When orthorhombic Mg4La2Zn3Hg (Amm2) is calculated with PBEsol (remark: doubtful: the cell and its end members may not have kept one structure), the energy of mixing ΔE_mix (reference states: Mg2LaZn2 and Mg2LaHg2, both in space group I4/mmm) is -0.675 meV/atom.